First-principles data

Compound & Space group & System & Theory & Remark & Energy relative to the P-3m1 order with 0% unlike pairs [meV/atom] \\
\hline
TiTaAlC & P-3m1, No. 164 & P-3m1 configuration, 17% heteroatomic pairs & PBE & doubtful: it includes the strain energy of another functional's geometry & -13.93 \\